Calculated properties

| formula | space group | system | theory | result |
|---|---|---|---|---|
| hexagonal BiAgEu | #194 | ε$_{biax}$ = +2% in the (0001) plane | rSCAN | max. atomic spin moment m$_s$ 6.556 μ_B |
| hexagonal V$_3$Ga$_3$As$_8$ | #174 | - | SevenNet-0 (machine-learned potential) | formation energy per atom 0.01 eV atom⁻¹ |
| trigonal MoWSSe$_3$ | #156 | ε$_{biax}$ = -1.5% in the (0001) plane | DFT (PBE) | calculated minimum direct band gap 1.714 eV |
| tetragonal TaBiPb$_2$O$_6$ | #123 | - | MACE-MPA-0 (machine-learned potential) | formation energy per atom -1.69 eV atom⁻¹ |
| monoclinic NbZr | #11 | - | vdW-DF | density of states within about 0.2 eV of the Fermi energy 1.563 states/eV per atom; average Fermi velocity 2.900 10⁵ m/s |
| KLaTi2O6 | P4/mmm | -1% biaxial strain in the (001) plane | DFT (LDA) | calculated E$_g$ 1.80 eV |
| OsO3 | Pm-3m | - | DFT (LDA) | average Fermi velocity 7.468 10⁵ m/s; modulus of rigidity (Hill average) 130.7 GPa; modulus of elasticity (Hill average) 337.6 GPa; C$_{11}$ 672.3 GPa; C$_{12}$ 68.56 GPa; C$_{44}$ 68.70 GPa |
| TiTaN2O | Fmmm | - | DFT (LDA) | magnetization M 0.00 μ_B/atom |